With PET-MAD-S 1.6 (machine-learned potential), we obtain for tetragonal intermetallic AlSc2Hf in P4/mmm, No. 123 (remark: without LO-TO splitting) a highest optical phonon frequency at Γ of 283 1/cm. Calculations on trigonal GaGeP in P3m1, No. 156 (+3% shear strain between [0001] and [11-20]) with GGA-PBEsol yield a lowest zone-centre optic mode frequency (negative when imaginary) of 59.90 1/cm. With optPBE-vdW, we obtain for FeSn4 in I4/mmm a cell volume per atom of 24.0 Å³/atom. With PET-OMat-S (machine-learned potential), we obtain for orthorhombic nickel boride (NiB2) in Pmmn, No. 59 a formation energy from the elements of 0.03 eV/atom.